{"formula": "SnGe7", "sg": "P-43m", "xc": "r²SCAN", "wavelength (dip in reflectance) [nm]": 490, "reflectance (dip in reflectance) [%]": 42}
{"formula": "Al₃RhFe₂", "sg": "P4/mmm", "xc": "r²SCAN", "nearest neighbours (Fe–Al) [Å]": 2.55, "nearest neighbours (Rh–Al) [Å]": 2.56}
{"formula": "Cu₂Ti", "sg": "Cmcm", "xc": "r²SCAN", "remark": "metallic, and in good metals electrons carry most of the heat", "bulk over shear modulus": 2.78, "longitudinal sound speed [km/s]": 5.50, "transverse sound speed [km/s]": 2.71, "mean sound speed [km/s]": 3.04, "Debye temperature [K]": 384, "minimum lattice thermal conductivity [W/(m K)]": 1.1}
{"formula": "Sn₂AgBaS₆", "sg": "C2/c", "xc": "r²SCAN+rVV10", "electrons per atom (filled shells, Sn 5p)": 1.9, "electrons per atom (filled shells, S 3p)": 4.8, "band centre from the Fermi level (filled shells, S 3p) [eV]": -2.61}
{"formula": "Ga₉Co₃Y₂", "sg": "Cmcm", "xc": "r²SCAN", "shear modulus [GPa]": 75.9, "Young's modulus [GPa]": 188, "Poisson ratio": 0.24, "density [g/cm³]": 7.56, "hydrostatic bulk modulus [GPa]": 121, "universal anisotropy index": 0.07}
{"formula": "C₁₀H₇F₃N₂O₂", "sg": "P2₁", "xc": "r²SCAN+rVV10", "electron mass (along b) [m_e]": 12}
{"formula": "Ba₄Re₂O₁₂B", "sg": "Cm", "xc": "r²SCAN", "electron mass (along b) [m_e]": 1.4, "electron mass (at 2° from a) [m_e]": 3.0, "electron mass (at 2° from the normal to the ab plane) [m_e]": 36}
{"formula": "C₁₀H₈Br₂Cl₂N₂Pt", "sg": "P1̄", "xc": "r²SCAN+rVV10", "mean Bader charge (N) [e]": -1.26, "mean Bader charge (H) [e]": 0.12, "mean Bader charge (Pt) [e]": 0.74, "mean Bader charge (C) [e]": 0.19, "mean Bader charge (Br) [e]": -0.04, "mean Bader charge (Cl) [e]": -0.53}